Computed values

1. interstitial O in a-InGaZnO4 at a reduced density of 5.24 g/cm³, at a site where it rests at charge 0 as a peroxide ion, with O bonded to Zn at 2.11 Å, In at 2.21 Å, and O bonded to Ga at 1.90 Å, In at 2.25 Å: DFT-HSE06 (remark: a learned potential made the glass; not checked against measurements, and a related check on crystals missed; a single hole may be bound too weakly; one site in one model) correlation energy U -0.40 eV